Simulation summary

| compound | space group | case | method | remark | result | expt. |
|---|---|---|---|---|---|---|
| ordered InAs0.5Sb0.5 | No. 156 | external pressure of 1.5 GPa | PET-OMAD-S (machine-learned potential) | without LO-TO splitting | top optical phonon 207 cm-1 | - |
| KLuSn2O6 | Amm2 | at 1.5 GPa | DFT-PBEsol | - | volume 13.0 Å³/atom | - |
| FeCo7 | P4/mmm | +2.25% shear strain between [110] and [001] | EAM (force field) | - | energy relative to the unstrained cell 1.730 meV/atom; shear stress 2.233 GPa | - |
| In2CH2 | No. 119 | in the unit cell of Y2CH2 | SCAN | - | calculated smallest direct gap 1.062 eV | - |
| V-Mn-Zn compound VMnZn | No. 40 | - | DFT-PBE | - | density 7.243 g/cm³; mean distance to the nearest neighbour 2.322 Å; lattice constant a 7.767 Å; lattice constant b 8.558 Å; lattice constant c 4.725 Å; mean distance from the V site to its 16 nearest neighbours 2.856 Å | - |
| VNb2TaC4 | R3m | +1% uniaxial strain along [0001] | DFT-PBE | - | mean transverse strain -0.251 % | - |
| δ1-MoN | - | under biaxial strain of -3% in the (10-10) plane | DFT-PBEsol | - | calculated band gap 0.00 eV | unstrained MoN (phase not stated): band gap = 0 eV (a metal, no gap) |
| SrPd2PAs | P4mm | - | DFT-PBE | - | lattice constant a 4.269 Å; lattice constant c 5.374 Å; density 6.892 g/cm³; mean distance to the nearest neighbour 2.652 Å | - |
| Ge2NCl | - | nanosheet, under an in-plane biaxial strain of +1% | DFT-PBE | - | energy relative to the unstrained cell 0.290 meV/atom; mean in-plane stress, positive in tension 0.385 N/m | - |
| H2SO4 | No. 19 | - | HSE06@PBE | - | calculated band gap 8.47 eV | - |
| ferroelectric NbLiO3 | No. 161 | - | AM05 | doubtful | mean electron mass 1.09 m_e | - |
| HfSiO4 | No. 119 | in the unit cell of HfTiO4 | DFT-PBEsol | - | lowest optical phonon at the zone centre (negative if imaginary) -224.9 cm⁻¹ | - |
| ScAlIn2O6 | R3 | +2.4% biaxial strain in the (10-10) plane | B3LYP | - | calculated band gap 4.36 eV | - |
| ordered Zr0.25Ti0.75O2 | No. 21 | [001] axis strained uniaxially by +3% | DFT-PBEsol | - | lattice constant a 5.334 Å; lattice constant b 9.775 Å; lattice constant c 5.576 Å; density 4.144 g/cm³; mean distance to the nearest neighbour 1.950 Å; shortest distance from Zr to its first shell of neighbours 2.053 Å | - |
| copper bromide (Cu2Br3) | No. 167 | - | DFT-PBE | - | density of states within about 0.2 eV of the Fermi level 0.645 states/eV per atom; spin polarisation near the Fermi level -98.73 %; largest spin moment on one atom 0.290 μB | - |
| CuPt-ordered GaSb0.5As0.5 | No. 160 | - | MACE-MPA-0 (machine-learned potential) | - | volume 26.8 Å³/atom | - |